Computed values

compound & space group & case & theory & remark & result \\
\hline
orthorhombic Mn3Ga2Al & Cmmm, no. 65 & +3% shear strain between [010] and [001] & mBEEF & - & net magnetic moment μ 1.40 μB/atom \\
Pt4AgTiCu4 & Pmmm & -3% biaxial strain in the (100) plane & LDA & - & average DOS within approximately ±0.2 eV of the Fermi level 0.453 states/eV per atom \\
tetragonal Ti2HfBi & P4/mmm, no. 123 & on the lattice of Ti2TaBi & HSE06 & - & calculated E_gap 0.00 eV \\
cubic Mg5Cd3C4 & P-43m, no. 215 & - & HSE06 & - & volume 14.3 Å3/atom \\
tetragonal ScMnAsO & P4/nmm, no. 129 & +1% biaxial strain in the (001) plane, other dimensions held & r²SCAN & - & net magnetic moment μ 0.97 μB/atom \\
orthorhombic Cd2Zn2SeTe3 & Pmm2, no. 25 & - & PBEsol & - & minimum optical phonon frequency ω_min at the Γ point (imaginary modes negative) 37.86 cm^-1 \\
tetragonal AlSi5Mo2Ru4 & I4/mmm, no. 139 & - & PET-OMAD-S (machine-learned potential) & without LO-TO splitting & highest Γ-point phonon frequency 424 cm^-1 \\
rhombohedral Ba2MgPd & R3m, no. 160 & - & PBEsol & - & elastic stiffness constant C13 7.97 GPa; elastic stiffness constant C33 19.41 GPa; elastic stiffness constant C44 5.53 GPa; ħω_p (directional average) 2.448 eV; Drude plasma frequency for light polarized in the basal plane 2.545 eV; intraband plasma frequency ω_p (E ∥ c) 2.240 eV \\
monoclinic PtSBr2 & P2_1/m, no. 11 & - & rVV10 & - & calculated E_gap 1.06 eV \\
rhombohedral In3AlP3Sb & R3m, no. 160 & - & HISS & - & calculated E_gap 1.33 eV \\
tetragonal BaCoNiP2 & I-4m2, no. 119 & - & r2SCAN+rVV10 & - & volume 17.8 Å3/atom \\
orthorhombic TaV2Mo3 & Cmmm, no. 65 & - & PBEsol & - & bulk modulus B_0 242 GPa \\